Simulation summary

| formula | method | remark | one-step activation enthalpy at 298 K relative to the separated reactants [kJ mol⁻¹] |
|---|---|---|---|
| gas-phase reaction Zn(OMe)2 + NH3 → Zn(NH2)(OMe) + MeOH | CCSD(T)//PBE0-D3(BJ) | not checked against measurements; the saddle lies below the separated products; the reactants first form a complex; the barrier from the reactants' complex may be much higher | -15.2 |